Task: estimate the r2SCAN+U+rVV10 result for orthorhombic KNiBr₃ in Pnma.
Answer: magnetic moment 0.0 μB/atom

Q: What does GGA-PBE give for monoclinic lithium tetraiodoindate in C2?
A: The mass per unit volume is 2.52 g/cm3, the energy above the convex hull of competing phases is 7 meV per atom and the cohesive energy per atom is 2.30 eV/atom.

Q: What does HSE give for triclinic (P₃N₃Br₆)(Br₂) in P1?
A: The calculated smallest valence-to-conduction band separation at the same k-point is 3.72 eV.

Q: What does GGA-PBE give for Rb3BeF5 in P-43m?
A: The calculated band gap is 5.5 eV.

Task: estimate the r²SCAN result for trigonal Sr₂Ni₃Sb₂O₁₂ in P312.
Answer: mass per unit volume 5.07 g/cm3 and cohesive energy per atom 4.71 eV/atom

Q: What does GGA-PBE give for orthorhombic ScNiSi in Pnma?
A: The rigidity modulus is 72 GPa and the elastic modulus is 183 GPa.

Task: estimate the GGA-PBE result for tetragonal K₂LiYH₅ in P4/nmm.
Answer: magnetic moment 0.0 μB/atom

Q: What does r²SCAN give for cubic V₆WRe in Pm-3?
A: The formation energy is -0.1 eV/atom.

Q: What does r²SCAN give for monoclinic Cd₄SnBi₇ in P2?
A: The magnetic moment is 0.0 μB/atom.

Task: estimate the GGA-PBE result for Er2Si2O7 in C2/m.
Answer: compression modulus 144 GPa

Task: estimate the r²SCAN result for AuCu3-type TmIn₃ (remark: 4f moments left out).
Answer: magnetic moment 0.0 μB/atom

Q: What does HSE give for cubic Cs₂LiScI₆ in Fm-3m?
A: The calculated smallest valence-to-conduction band separation at the same k-point is 3.26 eV.

Q: What does r²SCAN give for monoclinic LiAlSi₃O₈ in C2?
A: The calculated smallest valence-to-conduction band separation at the same k-point is 5.84 eV.

Task: estimate the GGA-PBE result for tetragonal Hf₅Ir₁₃Cu₂ in P4/mmm.
Answer: average volume per atom 15 Å^3/atom

Q: What does r²SCAN give for rhombohedral TaVC₂ in R-3m?
A: The formation energy is -0.6 eV/atom.

Q: What does r2SCAN, of the electrons alone, at long wavelengths give for tetragonal lithium magnesium orthosilicate in I-42m?
A: The RI is 1.620 and the optical anisotropy Δn is 0.010.